Calculated properties

r2SCAN+rVV10 run on (10-12)-oriented V2Mn3As3 surface in #193 finished: surface energy = 0.97 J/m2
r2SCAN run on SrCu2O2 in #71, Vac_Cu^× defect, Cu-rich finished: formation energy = 1.22 eV